Calculated properties

DFT-HSE06 gives Cd substituting for Au in AuCr4GaS8 in F-43m (1 in 4) (remark: not the ground state; doubtful: it includes the strain energy of another functional's geometry) a substitution energy of -0.74 eV.
DFT (LDA) gives a substitutional Br impurity at the Se site (6-fold site) in Sb₁₀Se₃ in R3̄m (1-in-12 replacement) (remark: doubtful: it includes the strain energy of another functional's geometry) a substitution energy of -0.12 eV.